crystal & system & theory & remark & ²H quadrupole coupling constant C_Q [MHz] & quadrupolar asymmetry parameter η_Q \\
\hline
In-Ga-Zn oxide (amorphous, 3:1:2 metal atomic ratio) & H atom (of a hydroxyl; nearest O at 0.972 and 2.37 Å; its O has In at 2.32 Å (which has 6 O), In at 2.34 Å (6 O), In at 2.36 Å (6 O)) at interstitial H (charge +1; as a hydroxyl; nearest metals In at 2.6 Å, In at 2.6 Å, In at 2.7 Å, In at 3.1 Å and In at 3.3 Å) & HSE06 on r2SCAN geometries & such values missed their lab check, which had only other elements; a learned potential made the glass & 0.291 & 0.03 \\
a-InGaZnO4 (low density, 5.53 g/cc) & H atom (of a hydroxyl; nearest O at 0.974 and 1.94 Å; its O has In at 2.10 Å (which has 6 O), In at 2.23 Å (4 O)) at interstitial H (charge -1; as a hydroxyl; nearest metals In at 2.6 Å, In at 2.7 Å, In at 2.9 Å, Ga at 3.1 Å and In at 3.3 Å) & r2SCAN meta-GGA & such values missed their lab check, which had only other elements; a learned potential made the glass; metals trap two of the electrons, and in HSE06 such forms are almost never as stable as charge +1 & 0.268 & 0.04 \\
In-Ga-Zn oxide (amorphous, 1:1:2 metal atomic ratio) & H atom (neighbours Zn at 1.74 Å (which has 3 O), In at 1.90 Å (4 O); nearest O at 2.90 and 2.92 Å) at an O vacancy holding two H (charge +2; as one H on metal and a hydroxyl; the missing O was bonded to 2 In and 2 Zn; nearest metals Zn at 1.8 Å, In at 2.1 Å, In at 2.4 Å, Zn at 3.0 Å and Ga at 3.4 Å) & HSE06 on r2SCAN geometries & such values missed their lab check, which had only other elements; a learned potential made the glass & 0.048 & 0.61 \\
In-Ga-Zn oxide (amorphous, 2:1:1 metal atomic ratio) & H atom (neighbours In at 1.82 Å (which has 5 O), In at 2.07 Å (4 O); nearest O at 2.61 and 2.68 Å) at an O vacancy holding one H (charge -1; as H on metal; the missing O was bonded to 3 In and 1 Ga; nearest metals In at 1.8 Å, In at 2.4 Å, Ga at 2.6 Å, In at 3.5 Å and In at 3.6 Å) & LAK on r2SCAN geometries & such values missed their lab check, which had only other elements; a learned potential made the glass; it may ionize in a larger cell; metals trap two of the electrons, and in HSE06 such forms are almost never as stable as charge +1; includes a lasting rearrangement of the glass & 0.044 & 0.56 \\
non-crystalline Ga2O3 & H atom (neighbours Ga at 1.52 Å (which has 4 O); nearest O at 2.39 and 2.53 Å) at an O vacancy holding one H (charge -1; as H on metal; the missing O was bonded to 3 Ga; nearest metals Ga at 1.1 Å, Ga at 1.6 Å, Ga at 2.5 Å, Ga at 3.1 Å and Ga at 3.4 Å) & LAK on r2SCAN geometries & such values missed their lab check, which had only other elements; a learned potential made the glass; metals trap two of the electrons, and in HSE06 such forms are almost never as stable as charge +1 & 0.086 & 0.04 \\
non-crystalline In-Zn oxide of metal composition In:Zn = 1:3 & H atom (of a hydroxyl; nearest O at 0.972 and 2.11 Å; its O has Zn at 2.12 Å (which has 5 O), Zn at 2.14 Å (4 O), In at 2.25 Å (5 O)) at an O vacancy holding two H (charge +2; as one H on metal and a hydroxyl; the missing O was bonded to 1 In and 3 Zn; nearest metals Zn at 2.0 Å, Zn at 2.3 Å, Zn at 2.4 Å, In at 2.4 Å and Zn at 3.2 Å) & LAK on r2SCAN geometries & such values missed their lab check, which had only other elements; a learned potential made the glass & 0.275 & 0.04 \\